First-principles data

orthorhombic Ag3CuSe2 (Ibam) | PBEsol (remark: doubtful: it relaxed to a cell whose proportions differ from the given one's by over 8%) | energy difference ΔE with respect to the R32 phase 5.11 meV/atom